crystal & space group & case & functional & result \\
\hline
ScInAl$_{2}$N$_{4}$ & P3m1 & neutral V$_{Al}$ defect (site 3 of 4), 48-atom cell & PBEsol+SOC & total spin moment per cell 2.908 Bohr magnetons; largest local magnetic moment (spin contribution) 0.488 Bohr magnetons; maximum on-site orbital magnetic moment (absolute value) 0.001 Bohr magnetons \\
LaYCo$_{2}$ & Amm2 & (010) surface plane, 8.0 Å film & r2SCAN & density of states within about 0.2 eV of the Fermi energy 0.841 states/eV per atom \\
Au$_{2}$Ag$_{7}$ & P$\bar{3}$1m & - & MACE-MPA-0 (machine-learned potential) & formation energy from the elements -0.03 eV/atom \\
Sc$_{3}$Zn$_{2}$Ga & P$\bar{3}$m1 & (11$\bar{2}$0) surface plane, 7.0 Å film & HSE12s & theoretical energy gap 0.00 eV \\